First-principles data

Calculations on As on Ga's site at the Ga core of the Frank partial of vacancy type in GaAs [F-43m] (Burgers vector 1/3⟨111⟩, line along ⟨110⟩, fault plane (111), lowest core structure found, one defect per 16.0 Å of line) with DFT (r2SCAN) yield a distance from As to its nearest atom (in the bulk, charge +1) of 2.55 Å, a Löwdin charge of As (in the bulk, charge +1) of 0.22 e and a Hirshfeld moment of As (in the bulk, charge +1) of 0.07 μB.
Calculations on Si-site As impurity at the 90-degree Shockley partial dislocation in Si [Fd$\bar{3}$m] (Burgers vector 1/6⟨112⟩, line along ⟨110⟩, glide plane (111), core structure: glide set, with the double-period reconstruction, one defect per 15.4 Å of line) with DFT (r2SCAN) yield a distance from As to its nearest atom (in the bulk, charge +1) of 2.42 Å and a Löwdin charge of As (in the bulk, charge +1) of 0.04 e.
Calculations on Ge-site As impurity at the 90-degree Shockley partial dislocation in Ge [Fd$\bar{3}$m] (Burgers vector 1/6⟨112⟩, line along ⟨110⟩, glide plane (111), core structure: glide set, with the double-period reconstruction, one defect per 16.1 Å of line) with DFT (r2SCAN) yield a distance from As to its nearest atom (at the core, charge +1) of 2.44 Å, a Löwdin charge of As (at the core, charge +1) of 0.10 e, a distance of its best site from the core's centre (charge +1) of 4.5 Å and an excess Voronoi volume of its best site in the clean core (charge +1) of -5.8 %.
Calculations on As_N at an (a+c)-type threading mixed dislocation in GaN [P6$_{3}$mc] (b = (1/3)⟨11-23⟩, u = [0001], gliding on (1$\bar{1}$00), lowest-energy core of those found, linear defect density 1/(10.4 Å)) with DFT (r2SCAN) yield a distance from As to its nearest atom (in the bulk, charge 0) of 2.26 Å, a Löwdin charge of As (in the bulk, charge 0) of -0.21 e and a relaxation volume (in the bulk, charge 0) of 17.1 Å³.